Simulation summary

1. orthorhombic CsCuS4Y2 in Cmcm: DD-RSH-CAM with spin-orbit coupling calculated difference between the lowest direct and fundamental band gaps (E_dir − Eg) in DD-RSH-CAM 0.06 eV
2. rhombohedral Ir2La3 in R-3: PBEsol modulus of rigidity 17 GPa, Young's modulus 48 GPa
3. spinel zinc aluminum sulfide (3 1 0): r2SCAN surface energy γ 0.70 J/m2
4. Pb2Te5 in P1: r2SCAN+rVV10 magnetic moment per atom 0.00 μB per atom
5. tetragonal FePtZr4 in I422: r2SCAN E_surf for the lowest-energy termination of the most easily formed face 1.81 J/m2
6. orthorhombic cesium strontium iodide (CsSrI3) in Cmcm, (1 3 0) facet: r2SCAN surface energy γ 0.15 J/m2
7. Sc2O2(SeO3) in P21/c, (11-1) surface: r2SCAN surface energy γ 0.78 J/m2
8. CuBe2GaS4 in I-42m, (110) surface: HSE06, as a correction to r2SCAN+rVV10 HSE06-calculated ionization energy (IE) 6.31 eV, HSE06 electron affinity of the most stable surface 2.92 eV
9. orthorhombic C2Nb4Si (1 3 0) in Cmcm: the study of adsorption in BEEF-vdW (on RPBE's structures) Bayesian error estimate σ for the adsorption energy of hydrogen (BEEF-vdW) 0.07 eV
10. orthorhombic Ga3Mg2Mn in Cmcm: r2SCAN formation energy from the elements -0.20 eV/atom
11. thortveitite-type dimanganese diphosphate: r2SCAN+U particle elongation (Gibbs–Wulff construction) 1.303, flatness of the Wulff construction 1.26, fractional area of the dominant set of symmetry-equivalent faces on the Wulff polyhedron 66 %, weighted surface energy γ̄ (Wulff shape) 0.62 J/m2, formation energy at a particle size of 5 nm -2.396 eV/atom, particle sphericity from the Wulff construction 0.85
12. sulvanite copper niobium sulfide (1 1 0): r2SCAN surface energy γ 0.65 J/m2